1. wurtzite AlN (P63mc), Ge on Al's site next to Si on Al's site, charge -2: r²SCAN (remark: such values missed their lab check, which had only other elements) Al 2p E_B(defective) − E_B(pristine) in the initial-state picture for an atom 3.8 Å from the defect centre -1.02 eV, Al 2p E_B(defective) − E_B(pristine) in the initial-state picture for an atom 3.9 Å from the defect centre -1.04 eV, ΔE_B(Al 2p) relative to the perfect crystal (initial state, mean of 2 atoms 4.2 Å from the defect centre) -0.35 eV, ΔE_B(Al 2p) relative to the perfect crystal (initial state, mean of 2 atoms 4.4 Å from the defect centre) -0.96 eV, Al 2p E_B(defective) − E_B(pristine) in the initial-state picture for an atom 4.6 Å from the defect centre -0.52 eV